Simulation summary

| Crystal | Space group | Method | Result |
|---|---|---|---|
| Cs2PbPuSe4 | P2/m | r2SCAN+rVV10 | convex hull distance ΔE<sub>hull</sub> 0.0 meV per atom; E<sub>coh</sub> 3.78 eV atom⁻¹; ρ 6.31 g/cm3; SOC-corrected formation energy -1.358 eV atom⁻¹ |
| GaMgZn | P-6m2, #187 | r2SCAN | average Bader volume per Mg atom 6.5 Å³; average Bader volume per Zn atom 21.2 Å³; average Bader volume per Ga atom 24.6 Å³ |
| Cs<sub>2</sub>HoSe<sub>4</sub>Tm | P2/m, #10 | r2SCAN+rVV10 shifted to the HSE06 gap | refractive index along c* at a wavelength of 589 nm 2.37; real part of the refractive index for E ∥ b at 589 nm 2.46; refractive index at 589 nm for light polarized along a 2.46 |
| ordered Ta<sub>0.5</sub>Nb<sub>0.5</sub>B | Amm2, #38 | r2SCAN | absolute value of eQV_zz/h at the niobium nucleus 20.0 MHz; highest pure quadrupole resonance frequency of niobium 3.33 MHz |